Q: What does LDA give for Rh2CoNiTi3Al (space group #38) (remark: doubtful: it includes the strain energy of another functional's geometry)?
A: The energy of mixing from Rh2CoNiAl4 and Rh2CoNiTi4 in the P4/mmm structure is -9.125 meV/atom.